Calculated properties

With r²SCAN, we obtain for a (010) film of TaPt2Si3 (about 9 Å thick (on the ordered crystal's own axes)) a calculated band gap Eg of 0.00 eV.

Calculations on a neutral H interstitial (H_i) in Au4Al (I4/m, #87) (25-atom cell) with rMGGAC yield a density of states N(E) averaged over approximately EF ± 0.4 eV of 0.246 states/eV per atom.

Calculations on the (0001) surface of Fe6Co (R-3m) (5.7 Å film) with BEEF-vdW yield a density of states N(E) averaged over approximately EF ± 0.2 eV of 0.883 states/eV per atom, a spin polarization near EF of -64.88 % and a largest on-site spin moment of 2.849 μB.

With PET-MAD-S 1.6 (machine-learned potential), we obtain for the (10-10) surface of MgYPd (P-62m) (19.2 Å film) a surface energy of 1.21 J/m^2.

Calculations on a substitutional In impurity at the Pb site (In_Pb) (site 3 of 3) in Pb3SSeTe (Imm2, #44) (16.7% In) with r²SCAN yield a calculated electronic gap between occupied and empty levels of 0.000 eV.

Calculations on Cd substituting for Bi in Zr2BiAs (P63/mmc) (1 in 8) with LDA (remark: doubtful: it includes the strain energy of another functional's geometry) yield a substitution energy E_sub of 1.83 eV.

With r²SCAN+D3(BJ), we obtain for a sheet of Zr3VTe8 (R-3m, #166) (1 layer) a density of states N(E) averaged over approximately EF ± 0.2 eV of 0.391 states/eV per atom.

Calculations on a (001) film of ZrTaSi (about 7 Å thick (on the ordered crystal's own axes), with Ti for the outermost Zr) with HSE06 yield a calculated band gap Eg of 0.00 eV.